Calculated properties

AlInCu2SeS3 in P1 by PET-MAD-S 1.6 (machine-learned potential) => V/N 20.5 A^3/atom
Cd7S4Se3 in R3m by PET-OMat-S (machine-learned potential) => Voigt–Reuss–Hill shear modulus 16.56 GPa, Hill-averaged Young's modulus 44.65 GPa, elastic stiffness constant C11 72.20 GPa, elastic stiffness constant C12 40.81 GPa, elastic stiffness constant C13 33.41 GPa, elastic stiffness constant C33 82.01 GPa
AlIn2ScN4 in Cmmm, P = 4.5 GPa by RS-DDH => calculated Eg^dir 2.161 eV
RhSc2Mg in P4mm, P = 6 GPa by CHGNet 0.3.0 (machine-learned potential) => V/N 18.5 A^3/atom
Mo4WNb in Cmm2 by r²SCAN+D3(BJ)-ATM+SOC => V/N 15.9 A^3/atom
MoWSe2S2 in P1 by PET-OMat-S+D3(BJ) (machine-learned potential) => E_f -0.80 eV per atom
CdLiKO2 in P3m1 by r2SCAN => E_f -1.47 eV per atom
Mg5O2Te3 in I-4m2 by LDA (remark: doubtful: it includes the strain energy of another functional's geometry) => E_f -1.48 eV per atom
Al2AuNi in R3m by HSE06 => lowest optical-branch frequency at the BZ center (negative for an imaginary mode) 68.39 cm^-1
Hf3MgN4 in Pm-3m, under +3.6% shear between [001] and [110] by HSE06 => electronic DOS in a window of about ±0.2 eV centered on the Fermi energy 0.128 states/eV per atom, strain energy Es 8.092 meV/atom, σ_shear 6.387 GPa
Ba4MgTe5 in R-3m by r2SCAN => density 5.015 g/cm^3, mean nearest-neighbour distance 3.396 Å, lattice parameter along the a axis 4.833 Å, length of lattice vector c 59.50 Å, ⟨d⟩ from the Ba site to its 6 NNs 3.494 Å
β-Ga2O3 in C2/m, +3% biaxial strain in the (010) plane by vdW-DF-cx => strain energy Es 18.93 meV/atom, direction-averaged in-plane stress σip (positive for tension) 8.989 GPa
RuSr2H6 in Fm-3m, +3% (001) biaxial strain, out-of-plane dimension fixed by PBEsol => lowest optical-branch frequency at the BZ center (negative for an imaginary mode) 120.8 cm^-1, ⟨ε∞⟩ 4.361, mean long-wavelength refractive index 2.088, double refraction (ne − no) -0.008
CaB2GeO6 in R-3 by TM => V/N 10.1 A^3/atom
Sc3InN4 in Pm-3m, -1% uniaxial strain along [111] by r2SCAN => calculated Eg 0.81 eV
Al3PdTaTi in Amm2 by PBEsol => polycrystalline longitudinal sound velocity 5.628 km s⁻¹, polycrystalline transverse sound velocity 2.961 km s⁻¹, θD from elastic constants 395.9 K
Cd2Pb4Se3STe2 in Cm by MACE-MPA-0 (machine-learned potential) => bulk modulus K 43 GPa
SnCuAu2 in R3m by PBEsol => elastic stiffness constant C13 94.46 GPa, elastic stiffness constant C33 124.4 GPa, elastic stiffness constant C44 12.85 GPa, Voigt-Reuss-Hill Poisson ratio ν_VRH 0.451, polycrystalline longitudinal sound velocity 3.111 km s⁻¹, polycrystalline transverse sound velocity 0.928 km s⁻¹
AlGaB3N5 in R3m, +1.5% (0001) biaxial strain, out-of-plane dimension fixed by r2SCAN => static εr 10.5
Ga3Al2AsSb4 in R3m, -2.4% uniaxial strain along [0001], other dimensions held by HSE06 => calculated Eg^dir 0.244 eV, strain energy Es 6.081 meV/atom, uniaxial stress (+ tensile, − compressive) -2.948 GPa
In4PAsSb2 in R3m, at 1 GPa by PBEsol (remark: without LO-TO splitting) => highest optical phonon frequency at Γ 297 cm^-1
InSbS4 in P2/m, -1.5% uniaxial strain along [010], other dimensions held by rVV10 (remark: doubtful: it relaxed to a cell whose proportions differ from the given one's by over 8%) => strain energy Es 1.897 meV/atom, uniaxial stress (+ tensile, − compressive) -1.761 GPa
CaNaRb2F6 in Fm-3m, P = 6 GPa by optB88-vdW (remark: doubtful: a missing or small moment may come from starting with too little spin, or none) => electronic DOS in a window of about ±0.2 eV centered on the Fermi energy 1.870 states/eV per atom
HfZrS3Se in Cm by r²SCAN+D3(BJ) => E_f -1.80 eV per atom
NaMgBN2 in I-4m2, -0.75% uniaxial strain along [001] by r2SCAN => lowest optical-branch frequency at the BZ center (negative for an imaginary mode) 173.7 cm^-1, ⟨ε∞⟩ 2.913, mean long-wavelength refractive index 1.707, double refraction (ne − no) 0.203
Al2In3P2As3 in R3m, +1% equibiaxial strain in (0001) by HSE06 (remark: without LO-TO splitting) => highest optical phonon frequency at Γ 436 cm^-1
Mo5W2Ta in I4/mmm by LDA => electronic DOS in a window of about ±0.2 eV centered on the Fermi energy 0.500 states/eV per atom
HgMg3O4 in Cmmm by SevenNet-0 (machine-learned potential) => bulk modulus K 153 GPa
Li2KCsTe2 in P4mm by MACE-MPA-0 (machine-learned potential) => bulk modulus K 15 GPa
SnCaAg2Cl6 in R3 by PBEsol => elastic stiffness constant C33 43.60 GPa, elastic stiffness constant C44 8.03 GPa, Voigt-Reuss-Hill Poisson ratio ν_VRH 0.423, polycrystalline longitudinal sound velocity 3.502 km s⁻¹, polycrystalline transverse sound velocity 1.276 km s⁻¹, θD from elastic constants 146.6 K
GaKGeSeS3 in P1 by HSE06 => effective mass of electrons 0.47 m₀
TiZr2HfO8 in I-42m, +1% equibiaxial strain in (001) by HSEsol => calculated Eg 5.15 eV